Computed values

- monoclinic HfO2, substitutional Cu impurity at the Hf site (Cu_Hf), charge -2, 1 unpaired electron, Cu relaxed off the site: DFT (PBEsol) copper–oxygen separation for the 7th closest O in the combined coordination environment of Cu and its unrelaxed site 2.94 Å, stretching constant k(Cu–O) for the 7th nearest O among atoms neighboring Cu or its starting site -0.6 eV/Å²
- amorphous Ga-Zn oxide (Ga:Zn = 1:5), Zn atom (neighbours O at 1.77 and 1.80 Å; nearest metal Zn at 2.86 Å; 2.45 Å from the defect) at an O vacancy (charge +2; the missing O was bonded to 1 Ga and 2 Zn; nearest metals Ga at 1.8 Å, Zn at 2.1 Å, Zn at 2.5 Å, Zn at 3.2 Å and Zn at 3.6 Å): r2SCAN meta-GGA (remark: not checked against measurements; a learned potential made the glass; without the cell's charged background, about 0.2 eV higher per unit of positive charge; with the core hole its sign may differ) initial-state Zn 1s core-level binding energy shift relative to the Zn average in the defect-free film 1.58 eV, initial-state contribution to the Zn 1s binding energy shift, referenced to the same atom with no defect present 1.73 eV
- a-InGaZnO4 cooled at a rate of 270 × 10¹² K/s, O atom (neighbours Ga at 1.86 Å (which has 5 O), Ga at 1.86 Å (3 O), Ga at 2.16 Å (5 O); 3.13 Å from the defect) at an O vacancy (charge 0; the missing O was bonded to 1 In and 2 Ga; nearest metals Ga at 1.4 Å, Ga at 1.5 Å, In at 2.3 Å, In at 3.3 Å and In at 3.7 Å), 1 eV broadening, energy scale calibrated to ZnO's measured peak: LAK with a full core hole on r²SCAN geometries (remark: such values missed their lab check; a learned potential made the glass; includes a lasting rearrangement of the glass) oxygen K-edge photoabsorption onset (defined by σ reaching 0.25 Mb) 531.79 eV, centre of gravity of the oxygen K-edge X-ray absorption spectrum over 528–548 eV 538.49 eV, O K-edge XAS peak position (1st of 2 peaks) 534.5 eV, energy of the 2nd of 2 peaks in the O K-edge XANES 539.7 eV
- α-quartz SiO2(0001) with 9.7 geminal silanols per nm², etch step (*O)SiF3 + HF(g) + HF(g) → *OH + HF(g) + SiF4(g) (HF breaking the last Si-O back bond, with a second HF as the proton's relay; once the site has reacted with 1 HF), 1.44 nm² cell: ωB97M-V//r²SCAN+rVV10 (remark: r2SCAN+rVV10 missed its lab check on barriers; a higher saddle may lie on the way; other bonds change too; the saddle covers only a later part of the step) activation energy from the adsorbed state 0.98 eV, transition state energy with respect to the separated reactants 0.01 eV, effective barrier including desorption, defined as the largest rise from any state to a later state 0.98 eV
- hexagonal SiC (P63mc, no. 186), C-site Cl at the C-core 90° partial (Shockley type, basal plane), 4H polytype, Burgers vector 1/3⟨1-100⟩, line along ⟨11-20⟩, glide plane (0001), core structure: glide set, with the double-period reconstruction, one defect per 12.3 Å of line: HSE06 on r²SCAN geometries (remark: not checked against measurements) ε(+2/+1) − E_VBM in the bulk 2.23 eV, ε(+1/0) − E_VBM in the bulk 2.52 eV, ε(0/-1) − E_VBM in the bulk 2.86 eV
- Si(001)-(2×1) slab with the remaining surface sites passivated by hydrogen, band of the Ge-Si stretch of SiH3 bonded to Ge (one mode per cell) at the reacting site after the step Si2H6(g) → SiH3* + SiH3* (at neighbouring atoms of two dimers in one row (bare Si and bare Ge)), 2.4 nm² cell: r²SCAN+rVV10 (remark: the product may have lower forms) mean bond distance of the stretching bonds 2.373 Å, longitudinal Cartesian force constant between the bonded atoms 8.5 eV/Å²
- TiSi2 (Cmcm), S trapped at a vacancy of Ti: r2SCAN meta-GGA (remark: not checked against measurements) log10 of the vacancy concentration per host atom required to trap 50% of the S at 100 °C -42.0, log10 of the vacancy concentration per host atom required to trap 50% of the S at 400 °C -23.4, log10 of the vacancy concentration per host atom required to trap 50% of the S at 800 °C -14.8
- elementary step CH3CH(CH3)OH* → CH3CH(CH3)O* + H* on CH2CHCH2-covered Ir(111) with 2.9 preadsorbed CH2CHCH2 per nm², 1.03 nm² cell: RPBE//rev-vdW-DF2 (remark: any barrier to entering the layer is left out) ETS relative to the gas-phase reactant 1.59 eV
- adsorbate-free Ru(0001), band of the skeletal bend at C bonded to O and W (mixed with the skeletal bend at C bonded to O, two Ru and W; skeletal bend at W bonded to five C and four Ru; the lower in wavenumber of 2 such; 2 modes per cell) at the reacting site before the step W(CO)5* → W(CO)4* + CO* (earlier: W(CO)6 dissociates at its bond to CO), 1.0 nm² cell: DFT (PBEsol) (remark: not checked against measurements) IR intensity per cell with the field normal to the surface 0.5 km/mol
- Si–N bond cleavage by HF together with H3O⁺ in the silicon nitride cluster model Si(NH2)(OH)2-NHSiH3 in aqueous solution, 3 further explicit waters, etchant at 1 mol/L, its parts already together, associative path: PBE0-D3(BJ)/SMD//B3LYP-D4 (remark: this method missed its lab check; probably overstates the barrier, as another protonated group would leave first; rough, as its top isn't a saddle; ωB97M-V's Si-N barriers are far below those from measured etch rates) activation free energy at 25 °C (largest rise from the reactants or any earlier minimum) 22.9 kJ/mol, log10(k_Eyring/s⁻¹) per bond at 25 °C with 1 mol/L pre-associated etchant 8.8
- InP, H in an interstitial position neighboring P on the In site (H_i–P_In), charge +1, C3v symmetry, local vibrational mode: the 8th highest of 9 found about its light atoms, in a phonon gap: r2SCAN meta-GGA (remark: further local modes may be missing) fraction of the mode's kinetic energy localized on the defect's P atom 0.51, highest proportion of the mode's vibrational kinetic energy localised on any one of the 3 P neighbours 2.27 Å from the P of the defect 0.08, 2nd largest fractional contribution to the kinetic energy of the mode among the 3 phosphorus atoms 2.27 Å from the defect's phosphorus atom 0.07, fraction of the mode's kinetic energy on one P atom 2.27 Å from the defect P (3rd largest among 3 such atoms) 0.07, fraction of the mode's kinetic energy on a nearby In atom (largest contribution among 3 such atoms) 0.06, fractional contribution of a nearby indium atom to the kinetic energy of the mode (2nd highest of 3 such contributions) 0.06
- Ti(CH3)Cl3 adsorbed on an aluminum-terminated Al3Ti(110) slab precovered with 10.0 chlorine atoms per nm², 1.4 nm² cell: RPBE//rev-vdW-DF2 (remark: the same calculation in rev-vdW-DF2 missed its lab check on clean surfaces; the surface itself rearranges; an adsorbed state may be short-lived; the layer has a lower arrangement that the search missed; may include a further rebuilding of the surface) chemisorption or physisorption energy (negative if bound) 0.27 eV
- zinc-blende SiGe, substitutional Nb impurity at the Si site (Nb_Si), an ordered alloy, in its lowest form at each charge: HSE06 hybrid DFT (remark: not checked against measurements) V_rel (q = 0) 10.9 Å^3, lower bound over defect orientations of the formation energy change per unit tensile biaxial strain in the (001) plane, defect charge 0 -90 meV/%, upper bound over defect orientations of the formation energy change per unit tensile biaxial strain in the (001) plane, defect charge 0 -45 meV/%, dE_f/dε for uniaxial stress ∥ [110] (ε > 0 in tension, q = 0, min. over orientations) -43 meV/%, highest slope of formation energy vs. tensile strain among defect orientations, uniaxial stress along [110], charge 0 -22 meV/%
- amorphous In-Ga-Zn oxide (In:Ga:Zn = 1:1:4), Zn atom (bonded to 4 O; 2.39 Å from the defect) at interstitial H (charge -1; as a hydroxyl; nearest metals Zn at 2.4 Å, Ga at 2.6 Å, Zn at 2.6 Å, Ga at 2.7 Å and Zn at 2.8 Å): r2SCAN meta-GGA (remark: such values missed their lab check; a learned potential made the glass; the structure isn't a minimum in HSE06; it may ionize in a larger cell; metals trap two of the electrons, and in HSE06 such forms are almost never as stable as charge +1; includes a lasting rearrangement of the glass) ⁶⁷Zn C_Q 15.6 MHz, EFG tensor asymmetry 0.87
- 2H-MoSe2:V (P63/mmc, [V] = 6.7×10²⁰ cm⁻³, 4.17% of Mo sites), bulk layered crystal, periodic array of neutral dopants, at the undoped r2SCAN+rVV10 lattice, no spin-orbit coupling: r²SCAN on r²SCAN+rVV10 geometries (remark: not checked against measurements) number of delocalised holes introduced per dopant 1
- the reaction Si3H8* → SiH3SiH2* + SiH3* on Si-terminated CoSi2(111) precovered with 0.7 iPr-dad per nm², 1.49 nm² cell, iPr-dad: 1,4-diisopropyl-1,4-diazabutadiene: harmonic transition-state theory on RPBE//rev-vdW-DF2 log10 of the reverse rate constant in s⁻¹ at 300 °C, per site at unit coverages -7.8, log10 γ (reaction probability per gas-phase collision with the surface, no blocking by the layer, 300 °C) -16.9